DFT results

Compound; Symmetry; System; Method; Remark; Result
ferroelectric orthorhombic hafnium oxide; -; vacancy–nitrogen defect pair (VO–NO), in the lowest form on its migration path; r²SCAN; "a rival form or path lies close; not checked against measurements"; "lowest principal value of the elastic dipole (positive if it expands the crystal) (charge -1, Fermi level at the valence band top) -1.1 eV; middle principal value of the elastic dipole (positive if it expands the crystal) (charge -1, Fermi level at the valence band top) -0.5 eV; highest principal value of the elastic dipole (positive if it expands the crystal) (charge -1, Fermi level at the valence band top) 4.2 eV"
aluminum arsenide; F4̄3m; N_As at the ISF on the (111) plane, charge 0; r²SCAN; not checked against measurements; "segregation energy (on the site nearest the fault plane, negative if bound) 0.007 eV; segregation energy (on the lowest site near the fault, negative if bound) -0.004 eV; change in the fault energy per 1% of sites (estimated for a dilute random solution) -1.0 mJ/m²"
Si3Ge (P-4m2) with C on 2.08% of the Si sites (7.5×10²⁰ cm⁻³); -; ordered alloy, periodic array of neutral dopants, site beside 4 Si, at the undoped r2SCAN lattice, site symmetry -42m, no spin-orbit coupling; TASK on r2SCAN geometries; "not checked against measurements; another form is close in energy, and other methods may prefer it"; number of free carriers per dopant in the host's bands 0.00
MoBr₄* dissociation to MoBr₃* + Br* on I/Mo(110) with 5.3 I atoms/nm²; -; 1.12 nm² cell; rev-vdW-DF2; "the barrier may be too high, as the path starts above the reactants' lowest state; the layer rearranges into a higher form than its reference, and a lower one may exist; the barrier may be too low, as DFT didn't follow the whole path"; "Mo-Br distance in the transition state (breaking bond) 3.12 Å; magnitude of the transition state's imaginary frequency (rigid slab) 53 cm-1; net Bader charge on the adsorbate in the transition state -0.97 e; zero-point correction to the forward barrier -0.01 eV"
amorphous Si₃N₄ with surface densities of 4.3 NH₂ and 4.3 NH per nm²; -; "reaction [C11H19O2]* + Ru(tmm)(CO)3 → [C11H19O2]Ru(tmm)(CO)2* + CO (Ru(tmm)(CO)3 = tricarbonyl(trimethylenemethane)ruthenium) at a full inhibitor layer of 2,2,6,6-tetramethyl-3,5-heptanedione (enol) (bound by Hthd + NH2* → C11H19O2* + NH3; 1.7 per nm²), 1.16 nm² cell, gas at 10 Pa"; transition-state theory on r2SCAN+rVV10; "not checked against measurements; an unconfirmed saddle; its edge-sharing tetrahedra may be unusually reactive; one patch of a glass that a learned potential made; the slab has a lower form; with estimated vibrations"; "log10 of the net rate per site in s⁻¹, ignoring competing reactions (150 °C) -25.4; log10 of the net rate per site in s⁻¹, ignoring competing reactions (250 °C) -20.6; log10 of the net rate per site in s⁻¹, ignoring competing reactions (350 °C) -17.3"
the reaction Ru(cyclo[CH2CHCHCHCHCH])(CO)3* → Ru(CO)3* + cyclo[CH2CHCHCHCHCH]* on Ru/Si-terminated CsCl-type RuSi(110); -; -; rev-vdW-DF2; "this method missed its lab check; only an estimate, as no saddle converged"; activation barrier from the adsorbed reactant 0.44 eV
additional F atom in a-WSi₂; -; in one cell, at the highest saddle of the easiest endless path, with nearby atoms Si 1.69, Si 2.31, Si 2.60 Å away; r²SCAN; a learned potential made the glass; "Bader charge of F -0.94 e; rough partial volume of F 10.8 Å³; largest displacement of a host atom (one of Si) 1.29 Å"
diamond (carbon); -; oxygen interstitial defect (Oᵢ), in the lowest form on its migration path; r²SCAN; this method missed its lab check; "lowest principal value of the elastic dipole (positive if it expands the crystal) (charge 0) 7.2 eV; middle principal value of the elastic dipole (positive if it expands the crystal) (charge 0) 10.4 eV; highest principal value of the elastic dipole (positive if it expands the crystal) (charge 0) 67.1 eV"